First-principles data

| Compound | System | Functional | Remark | Result |
|---|---|---|---|---|
| the aqueous cleavage of the Si-N bond of Si(CH3)2(NH2)-NHSiH3 (a cluster model of SiCN) by water | 3 further explicit waters, in pure water, associative path | r²SCAN-D4/SMD//B3LYP-D4 | this method missed its lab check | free energy of the pre-reaction complex with respect to the isolated reactants at 25 °C 12.4 kJ/mol; relative Gibbs energy of the intermediate adduct (25 °C, separated reactants taken as zero) 4.6 kJ/mol; G(TS2) − ΣG(isolated reactants) for Si–N bond breaking with 2 H transfers at 25 °C 34.9 kJ/mol; product-complex free energy at 25 °C, referenced to the free reactants -24.4 kJ/mol |
| Si-CH$_3$-terminated α-cristobalite SiO$_2$(101) at 4.9 groups nm⁻² | etch step (*O)3Si(CH3) + HF(g) + H2O(g) → (*O)2SiF(CH3) + *OH + H2O(g) (HF breaking the Si-O back bond, with H2O as the proton's relay), 1.63 nm² cell | HSE06-D3(BJ)//r²SCAN+rVV10 with a ωB97M-V cluster correction | r2SCAN+rVV10 missed its lab check on barriers | activation energy E$_a$ with respect to the adsorbed reactant state 1.32 eV; barrier height relative to the separated reactants 0.50 eV; backward barrier from a reaction intermediate 0.19 eV |